Calculated properties

r2SCAN meta-GGA run on Pd₂Ti [I4/mmm], -3% uniaxial strain along [001] finished: density of states within about 0.2 eV of the Fermi level = 0.643 states/eV per atom, mean Fermi velocity = 3.296 10⁵ m/s, energy relative to the unstrained cell = 6.410 meV/atom, uniaxial stress, positive in tension = -4.765 GPa